Computed values

compound  space group  system  theory  remark  segregation energy per Mn atom from the bulk to the relaxed fracture surface (negative for an embrittler) [eV]  change in relaxed work of separation ΔW_sep/W_sep,0 relative to the pure crystal [%]
molybdenum  Im-3m  (100) cleavage through a layer of substitutional Mn on Mo sites, 1 Mn per 4 primitive in-plane unit cells (planar density 2.52 × 10¹⁴ cm⁻²), electrically neutral cell, fracture plane between layers initially 1.58 Å apart  r2SCAN  this method missed its lab check; r2SCAN probably overstates the clean faces' magnetism  -1.29  -7.7